DFT results

## aqueous Si(SiH₃)₂(OH)-SiH₃ + H2O reaction assisted by H₃PO₄ (Si–Si cleavage in a cluster model of silicon), explicit solvation by 3 extra waters, 1 molar etchant, direct channel, not via an adduct
PBE0-D3(BJ)/SMD//B3LYP-D4 results
remark: this method missed its lab check
Gibbs energy barrier at 25 °C (largest rise from the reactants or any minimum reached first): 120.1 kJ/mol
log10 of the Eyring rate per bond in s⁻¹ (25 °C, 1 mol/L of etchant): -8.3

## gaseous CH2=CHCN⁻, doublet, anion of: acrylonitrile
ωB97X-D3(BJ) results
remark: more diffuse functions might bind the anion more; the ion is at best metastable
Hirshfeld spin population on the C atom that bears no H: 0.08
Hirshfeld spin population on the N atom: 0.17

## sinoite (disilicon dinitride oxide), complex formed by an aluminum-on-silicon substitution and the nitrogen vacancy (AlSi–VN), charge -1, spin 1/2, about C1 symmetry, nucleus: Si with 1 O at 1.65 Å and 2 N at 1.74 to 1.77 Å, 2.99 Å from the atom with the most spin
DFT-HSE06 results
remark: the isotropic part lacks core polarization
isotropic ²⁹Si hyperfine coupling a: -637 MHz
axial ²⁹Si hyperfine coupling b (A∥ = a + 2b): -32.2 MHz

## isolated Rh adatom on H-passivated Si(111) with one H per top-layer Si atom
rev-vdW-DF2 results
remark: the same calculation in r2SCAN+rVV10 missed its lab check on metal adatoms; it lies within the top layers, so is no ordinary adatom
adsorption energy from the free atom (negative if bound): -4.839 eV

## N₂H₄* dissociation to NH₂NH* + H* at the (111) surface of rhodium
optB88-vdW//rev-vdW-DF2 results
remark: the same calculation in rev-vdW-DF2 missed its lab check
activation barrier from the adsorbed reactant: 0.86 eV
energy of the transition state relative to the gas-phase reactant: -0.66 eV

## wurtzite GaN with Ca on 25% of the cation sites and Ta on 12.5% of the cation sites, stress-free, one quasi-random Ga30Ca12Ta6N48 cell
DFT-r2SCAN results
remark: not checked against measurements
static permittivity perpendicular to c (at fixed strain): 12.04
static permittivity along c (at fixed strain): 14.83

## nitrided SiO2 on Si0.75Ge0.25(110) strained to Si, N atom (bonded to 1 H at 1.01 Å and 2 Si at 1.69 to 1.71 Å; 0.3 Å into the amorphous SiO2 from the interface) in a stack
HSE06 ΔSCF results
remark: atoms' shifts narrowly missed their lab check; one small model of the interface
core-level N 1s binding energy (from the valence band maximum of Si0.75Ge0.25, calibrated to one measured line): 397.08 eV

## the gas-phase addition WOCl4 + HI → W(OH)Cl4I
ωB97X-D3(BJ) results
Hirshfeld charge on the W in the product: 0.59 e